{"formula": "WN(0001)/Hf(0001) interface", "xc": "r2SCAN+rVV10", "W_sep [J/m2]": 6.03, "minimum atom–atom distance between film and substrate [angstrom]": 2.04, "contact potential difference [eV]": 2.59}
{"formula": "Fe2O3(0001)/AlSb(111)B interface", "xc": "r2SCAN+rVV10", "W_sep [J/m2]": 1.96, "minimum atom–atom distance between film and substrate [angstrom]": 1.76, "interface dipole potential step ΔV [eV]": -0.62}